First-principles data

| Compound | Symmetry | System | Method | Remark | Result |
|---|---|---|---|---|---|
| HfTaTe4 | P2/m | sheet, 2 layers | r2SCAN+D3(BJ) | - | electronic DOS in a window of about ±0.2 eV centered on the Fermi energy 0.475 states/eV per atom |
| Sn3SSe2 | P-3m1, no. 164 | neutral S vacancy, 24-atom supercell, referenced to the pure elements | GGA-PBEsol | doubtful | ΔE_f 2.08 eV |
| CoNi3Si8 | Pmmm, no. 47 | Fe atom occupying a Ni lattice site (site 1 of 2), on 1 of 6 sublattice sites | LDA | doubtful | electronic DOS in a window of about ±0.4 eV centered on the Fermi energy 0.220 states/eV per atom |
| TiCu | P-6m2, no. 187 | (11-20) surface, 4.0 Å thick layer | GGA-PBEsol | - | mean nearest-neighbour distance 2.570 angstrom; vertical distance between the film's topmost and bottommost nuclei 2.619 angstrom; smallest interatomic separation 2.481 angstrom |
| TlScF4 | P4/mmm, no. 123 | - | B3LYP | - | calculated band gap E_g 6.19 eV |
| Sn5Ge11 | P3m1 | Bi substituting for Sn (site 4 of 5), 6.67% Bi | GGA-PBEsol | - | lattice parameter along the a axis 4.208 angstrom; c lattice constant 27.73 angstrom; doped-site bond distance d_avg, averaged over the 4 nearest neighbours 2.733 angstrom; ΔV/V (per-atom volumes) 0.779 % |
| LuSi2NbO8 | I-4m2 | - | GGA-PBE | - | compression modulus 196 GPa |
| Au3In | Pmmn, no. 59 | (100) surface, 9.4 Å thick layer | PET-OMAD-S (machine-learned potential) | - | E_surf 0.81 J/m^2 |